{"compound": "(010) monoclinic CSi7 surface", "space_group": "Cm, #8", "system": "9.1 Å thick", "method": "WC", "remark": "doubtful: it includes the strain energy of another functional's geometry", "surface energy [J/m2]": 1.27}
{"compound": "(11-20) trigonal GeSi3C3Sn surface", "space_group": "P3m1, #156", "system": "5.0 Å thick", "method": "DFT-PBEsol", "surface energy [J/m2]": 1.22}
{"compound": "(010) orthorhombic PtPdGe2 surface", "space_group": "Pmc2_1, #26", "system": "6.3 Å thick", "method": "PET-OMat-S (machine-learned potential)", "surface energy [J/m2]": 1.34}
{"compound": "RuAl2N3", "space_group": "Pmmn", "system": "(010) surface, 8.3 Å film", "method": "DFT-PBE", "remark": "doubtful: it includes the strain energy of another functional's geometry", "surface energy [J/m2]": 1.09}
{"compound": "(10-10) hexagonal close-packed ruthenium surface", "system": "9.3 Å thick", "method": "DFT (LDA)", "surface energy [J/m2]": 3.61}
{"compound": "trigonal iridium ditelluride (IrTe2)", "space_group": "P-3m1, #164", "system": "(10-10)-oriented surface, 13.6 Å thick", "method": "DFT-PBE", "surface energy [J/m2]": 0.68}
{"compound": "(110) rock-salt magnesium oxide surface", "system": "7.5 Å thick", "method": "PBE+D3", "remark": "doubtful: it includes the strain energy of another functional's geometry", "surface energy [J/m2]": 2.58, "observed": "MgO (Fm-3m): mean surface energy = 0.957 J/m² (surface free energy, from surface enthalpy and entropy, powder heat capacity calorimetry)"}
{"compound": "(10-10) NiAs-type PtSb surface", "system": "3.7 Å thick", "method": "vdW-DF-C09", "remark": "doubtful: it includes the strain energy of another functional's geometry", "surface energy [J/m2]": 1.02}
{"compound": "CdZnTe2", "space_group": "P3m1", "system": "(11-20) surface, 9.0 Å film", "method": "PET-OMAD-S+D3(BJ) (machine-learned potential)", "surface energy [J/m2]": 0.46}
{"compound": "(110) orthorhombic PdSn4 surface", "space_group": "Ccce, #68", "system": "8.4 Å thick", "method": "DFT-PBEsol", "surface energy [J/m2]": 0.66}
{"compound": "Y2ScAlO6", "space_group": "R-3", "system": "(11-20) surface, 5.5 Å film", "method": "DFT-PBEsol", "surface energy [J/m2]": 1.14}
{"compound": "(10-11) rhombohedral bismuth surface", "system": "15.1 Å thick", "method": "r2SCAN+D3(BJ)-ATM", "surface energy [J/m2]": 0.46, "observed": "Bi (phase not stated): mean surface energy = 0.5 J/m² (513 K)"}
{"compound": "(11-20) rhombohedral TiTaC2 surface", "space_group": "R-3m, #166", "system": "7.7 Å thick", "method": "SevenNet-l3i5 (machine-learned potential)", "surface energy [J/m2]": 3.03}
{"compound": "Zr2CS MAX phase", "space_group": "P63/mmc", "system": "(11-20) surface, 5.1 Å film", "method": "DFT-PBE", "surface energy [J/m2]": 2.15}
{"compound": "(010) monoclinic CoNiCuSn surface", "space_group": "P2_1/m, #11", "system": "8.6 Å thick", "method": "DFT-PBE", "surface energy [J/m2]": 1.15}
{"compound": "(001) rock-salt zinc oxide surface", "space_group": "Fm-3m, #225", "system": "6.4 Å thick", "method": "PET-OMAD-S (machine-learned potential)", "surface energy [J/m2]": 0.70}
{"compound": "(10-11) hexagonal GST124 surface", "system": "3.7 Å thick", "method": "PET-MAD-S 1.6 (machine-learned potential)", "surface energy [J/m2]": 0.35}
{"compound": "Co", "space_group": "Fm-3m", "system": "(111) surface, 8.1 Å film", "method": "SevenNet-l3i5 (machine-learned potential)", "surface energy [J/m2]": 1.89, "observed": "Co (Fm-3m): mean surface energy = 2.282 J/m² (high temperature, near melting point)"}
{"compound": "Cd2SSe", "space_group": "R-3m", "system": "(11-20) surface, 7.9 Å film", "method": "DFT-PBEsol", "remark": "doubtful: it includes the strain energy of another functional's geometry", "surface energy [J/m2]": 0.68}
{"compound": "(100) t-hafnium oxide surface", "system": "9.0 Å thick", "method": "DFT-PBE", "surface energy [J/m2]": 1.44}
{"compound": "(11-20) rhombohedral ordered Ba0.5Ca0.5F2 surface", "space_group": "R-3m, #166", "system": "8.3 Å thick", "method": "PET-MAD-S 1.6+D3(BJ) (machine-learned potential)", "surface energy [J/m2]": 0.54}
{"compound": "(001) orthorhombic HfPdSi surface", "space_group": "Pnma, #62", "system": "15.2 Å thick", "method": "DFT-PBE", "surface energy [J/m2]": 2.33}
{"compound": "(010) orthorhombic CaAg surface", "space_group": "Cmcm, #63", "system": "11.4 Å thick", "method": "DFT-r2SCAN", "remark": "doubtful: it includes the strain energy of another functional's geometry", "surface energy [J/m2]": 0.58}
{"compound": "orthorhombic distrontium cuprate (Sr2CuO3)", "space_group": "Immm, #71", "system": "(001)-oriented surface, 6.3 Å thick", "method": "DFT-r2SCAN", "surface energy [J/m2]": 0.71}